Simulation summary

orthorhombic (Pca2_1) Hf₀.₅Zr₀.₅O₂(001) ferroelectric capacitor with N-terminated TiN(111) electrodes at zero bias, 8 cation planes thick, ordered alloy, rock-salt TiN strained to fit the film, abrupt single-domain model, polarization counted from cubic fluorite, with 1/2 O added for each outermost cation at its top interface, polarized toward the top interface, planes counted from the interface that the polarization points away from by r2SCAN+rVV10 (remark: not checked against measurements; an electrode reconstructed) -> layer-projected DOS at the Fermi energy, cation layer 1 0.00032 per eV per cation, layer-projected DOS at the Fermi energy, cation layer 2 1.7e-05 per eV per cation, layer-projected DOS at the Fermi energy, cation layer 3 1.1e-06 per eV per cation, layer-projected DOS at the Fermi energy, cation layer 4 9.7e-08 per eV per cation, layer-projected DOS at the Fermi energy, cation layer 5 8.5e-08 per eV per cation, layer-projected DOS at the Fermi energy, cation layer 6 8.7e-07 per eV per cation